Computed values

1. Ga2 Ir3 Ta1 (space group P4/mmm, no. 123), pressurized to 5 GPa: vdW-DF-C09 mean atomic volume 14.3 A^3/atom